DFT results

At the r²SCAN+rVV10 level, C28H34CuN4O6 [P-1] shows a cell volume per atom of 9.1 Å^3/atom.
At the r²SCAN level, MnAgSe2 [P-3m1] shows a principal component of the electric field gradient at the selenium site of -3.82 ×10²¹ V/m² and a Se quadrupolar asymmetry parameter ηQ of 0.01.
According to r²SCAN, RuKCs2F6 [Fm-3m] has a cell volume per atom of 18.8 Å^3/atom.
At the r²SCAN+rVV10 level, Bi2BaSb [C2/m] shows a ħω_p (intraband, unscreened) of 4.50 eV, a minimum principal-axis bare plasma energy ħω_p,min of 1.83 eV, a lowest-energy plasmon of 11.49 eV, a localised surface plasmon Q factor (−ε1/ε2) for 633 nm light of 0.18, a solar absorptance of an opaque sample of 43 % and a daylight transmittance of a 10 nm film of 24 %.
According to r²SCAN, SrScAu2Ga2 [P-3m1] has a L* of 76, a CIELAB a* (+ red, − green) of -2, a CIE b* of 5 and a C* of 6.
At the r²SCAN level, Rh2NiTa [P4/mmm] shows an ε2 at 0.5 eV excluding the intraband (Drude) term of 13, an ε2 at 0.75 eV excluding the intraband (Drude) term of 27, an ε2 at 1 eV excluding the intraband (Drude) term of 26, an ε2 at 1.25 eV excluding the intraband (Drude) term of 30, an ε2 at 1.5 eV excluding the intraband (Drude) term of 30 and an ε2 at 2 eV excluding the intraband (Drude) term of 40.
At the r²SCAN level, Ga2InCu2 [P63/mmc] shows a number of electrons in occupied 4s states per Ga atom of 1.2, an occupied Ga 4s band center relative to the Fermi level of -6.11 eV, a number of electrons in occupied 4p states per Ga atom of 2.2 and an occupied Ga 4p band center relative to the Fermi level of -3.45 eV.
At the r²SCAN level, SnAu3Pd12 [P4/mmm] shows an average interband dielectric loss factor ε″ over the 800–2500 nm band of 43.
According to r²SCAN, HfNa2Se2S [C2/m] has an energy above hull (E_hull) of 4 meV/atom, a cohesive energy of 4.35 eV/atom, a D_calc of 5.07 g/cm^3 and a formation enthalpy with spin-orbit coupling of -1.591 eV/atom.
At the r²SCAN+rVV10 shifted to the HSE06 gap level, C10H12O14Y2 [P-1] shows a photon energy at which the direct absorption coefficient reaches 1 μm⁻¹ of 5.69 eV, a theoretical absorption edge offset above Eg of 0.20 eV, a photon energy at which the direct absorption coefficient reaches 10 μm⁻¹ of 6.61 eV, an optical absorption coefficient for vertical transitions at a wavelength of 589 nm of 0.00 per μm and a limiting efficiency of a 0.5-micrometre-thick solar cell based on the direct absorption spectrum of 0.0 %.
At the r²SCAN level, Pd4Sc5Y [P4/mmm] shows an E_f of -0.70 eV/atom.
At the r²SCAN level, Mn2Au8Ga [C2/m] shows a Mn 3d PDOS at EF (states/eV/Mn atom) of 0.28, an Au 5d PDOS at EF (states/eV/Au atom) of 0.070, a Ga 4s PDOS at EF (states/eV/Ga atom) of 0.11 and a Ga 4p PDOS at EF (states/eV/Ga atom) of 0.41.